Compound & Space group & Case & Method & Result \\
\hline
Mn$_{2}$Fe$_{2}$NiIrGa$_{2}$ & P$\bar{4}$m2 & 193Ir Mössbauer effect & DFT (r2SCAN) & quadrupole splitting ΔE$_{Q}$ of Ir -0.73 mm/s; principal EFG component V$_{zz}$ at the Ir site -4.72 ×10²¹ V/m²; electric field gradient asymmetry η at the iridium nucleus 0.12 \\
Sr$_{2}$BiIrO$_{6}$ & P2$_{1}$/c & 193Ir Mössbauer effect & DFT (r2SCAN) & quadrupole splitting ΔE$_{Q}$ of Ir 3.09 mm/s; principal EFG component V$_{zz}$ at the Ir site 19.4 ×10²¹ V/m²; electric field gradient asymmetry η at the iridium nucleus 0.46 \\
La4IrAsSe2 & P2/m & 193Ir Mössbauer spectrum & r2SCAN+rVV10 & quadrupole splitting ΔE$_{Q}$ of Ir 6.06 mm/s; principal EFG component V$_{zz}$ at the Ir site 38.9 ×10²¹ V/m²; electric field gradient asymmetry η at the iridium nucleus 0.24 \\
CaAuGaAl2 & I4mm & 197Au Mössbauer spectrum & DFT (r2SCAN) & quadrupole splitting ΔE$_{Q}$ of Au -1.72 mm/s; principal EFG component V$_{zz}$ at the Au site -16.2 ×10²¹ V/m²; electric field gradient asymmetry η at the gold nucleus 0.00 \\
LaIrIn$_{4}$ & Pmma & 193Ir Mössbauer effect & DFT (r2SCAN) & quadrupole splitting ΔE$_{Q}$ of Ir -1.09 mm/s; principal EFG component V$_{zz}$ at the Ir site -7.00 ×10²¹ V/m²; electric field gradient asymmetry η at the iridium nucleus 0.25 \\
AuSc$_{6}$O$_{12}$ & R$\bar{3}$ & 197Au Mössbauer effect & DFT (r2SCAN) & quadrupole splitting ΔE$_{Q}$ of Au 0.60 mm/s; principal EFG component V$_{zz}$ at the Au site 5.66 ×10²¹ V/m²; electric field gradient asymmetry η at the gold nucleus 0.00 \\
CaRhAuSi$_{2}$ & I$\bar{4}$m2 & 197Au Mössbauer effect & DFT (r2SCAN) & quadrupole splitting ΔE$_{Q}$ of Au 0.35 mm/s; principal EFG component V$_{zz}$ at the Au site 3.33 ×10²¹ V/m²; electric field gradient asymmetry η at the gold nucleus 0.00 \\
LaYAgAu & Amm2 & 197Au Mössbauer spectrum & DFT (r2SCAN) & quadrupole splitting ΔE$_{Q}$ of Au -2.01 mm/s; principal EFG component V$_{zz}$ at the Au site -18.5 ×10²¹ V/m²; electric field gradient asymmetry η at the gold nucleus 0.39 \\
TiRhIr & P6$_{3}$/mmc & 193Ir Mössbauer effect & DFT (r2SCAN) & quadrupole splitting ΔE$_{Q}$ of Ir -0.88 mm/s; principal EFG component V$_{zz}$ at the Ir site -5.68 ×10²¹ V/m²; electric field gradient asymmetry η at the iridium nucleus 0.00 \\
YAu$_{3}$ & Pm$\bar{3}$n & 197Au Mössbauer effect & DFT (r2SCAN) & quadrupole splitting ΔE$_{Q}$ of Au -2.61 mm/s; principal EFG component V$_{zz}$ at the Au site -24.6 ×10²¹ V/m²; electric field gradient asymmetry η at the gold nucleus 0.00 \\
SrCoIrAs$_{2}$ & I$\bar{4}$m2 & 193Ir Mössbauer effect & DFT (r2SCAN) & quadrupole splitting ΔE$_{Q}$ of Ir 1.29 mm/s; principal EFG component V$_{zz}$ at the Ir site 8.34 ×10²¹ V/m²; electric field gradient asymmetry η at the iridium nucleus 0.05 \\
MnFeIrGe & Pmn2$_{1}$ & 193Ir Mössbauer effect & DFT (r2SCAN) & quadrupole splitting ΔE$_{Q}$ of Ir 0.85 mm/s; principal EFG component V$_{zz}$ at the Ir site 5.47 ×10²¹ V/m²; electric field gradient asymmetry η at the iridium nucleus 0.20 \\